Simulation summary

crystal  space group  functional  average Bader charge of Nb [e]  average Bader charge of W [e]  average Bader charge of Mo [e]
Nb3WMo  C2/m  r2SCAN  0.47  -0.84  -0.56